Simulation summary

crystal	system	theory	remark	nuclear quadrupole coupling constant C_Q of ⁶⁷Zn [MHz]
low-density a-InGaZnO$_{4}$ (ρ = 5.53 g/cm³)	Zn atom (bonded to 5 O; 3.66 Å from the defect) at an O vacancy (charge +2; the missing O was bonded to 2 In and 1 Zn; nearest metals In at 2.2 Å, In at 2.4 Å, Zn at 2.6 Å, Zn at 3.7 Å and Zn at 3.7 Å)	LAK on r²SCAN geometries	such values missed their lab check; a learned potential made the glass; the sign means little, as η is near 1	11.6